Calculated properties

r²SCAN run on orthorhombic Ta3B8 (tantalum boride) [Fmmm] finished: G = 242 GPa, Young modulus = 564 GPa
rev-vdW-DF2 run on rhombohedral LiGeP [R3m] finished: decomposition energy (negative if stable) = 31 meV per atom